Simulation summary

With SevenNet-0 (machine-learned potential), we obtain for PbCrF6 in R-3 (remark: doubtful: it relaxed to a cell whose proportions differ from the given one's by over 8%) a frequency of the lowest Γ-point optical mode (negative values denote imaginary frequencies) of 63.23 cm-1. Calculations on trigonal LaInCN2O2 in #156 with vdW-DF3-opt1 yield a frequency of the lowest Γ-point optical mode (negative values denote imaginary frequencies) of 82.28 cm-1. Calculations on trigonal Mo2Fe in #164 (at 2.5 gigapascals) with SevenNet-l3i5 (machine-learned potential) yield a frequency of the lowest Γ-point optical mode (negative values denote imaginary frequencies) of 93.36 cm-1. Calculations on tetragonal V2Ir3Sn in #123 with PBEsol yield a frequency of the lowest Γ-point optical mode (negative values denote imaginary frequencies) of 47.68 cm-1.